Formula & System & Functional & Result \\
\hline
adsorbate-free AlN(10-10) & recoil ejection of Al from the surface, 13.92 eV primary knock-on atom Al, 0.21 Å deeper than the outermost atom, 3 Al–N bonds to the slab, directed along the normal toward vacuum, 0.93 nm² cell, 0 K, one simulation & r2SCAN molecular dynamics & normal kinetic energy of the Al atom at 54.19 fs 2.37 eV; normal kinetic energy of the Al atom at 67.59 fs 1.64 eV; normal kinetic energy of the Al atom at 83.06 fs 1.18 eV \\
clean Al(111) surface & recoil ejection of Al from the surface, kick 50° from the outward normal at a random open azimuth to the Al atom, which has 9 Al-Al bonds to the surface and is outermost, 0.83 nm² cell at 0 K, one trajectory after a recoil of 6.658 eV & r2SCAN molecular dynamics & normal kinetic energy of the Al atom at 12.02 fs 2.62 eV; normal kinetic energy of the Al atom at 24.18 fs 3.11 eV; normal kinetic energy of the Al atom at 34.03 fs 3.41 eV; normal kinetic energy of the Al atom at 44.16 fs 3.10 eV; normal kinetic energy of the Al atom at 54.9 fs 2.58 eV; normal kinetic energy of the Al atom at 68.57 fs 1.94 eV \\